At the PBEsol level, Ta_W at a ⟨100⟩-type edge dislocation in W [Im-3m, No. 229] (b = ⟨100⟩, line direction ⟨011⟩, slip plane (011), defect spacing of 8.9 Å along the line) (remark: the same calculation in r2SCAN missed its lab check) shows a defect–dislocation binding energy, positive for attraction of 0.31 eV.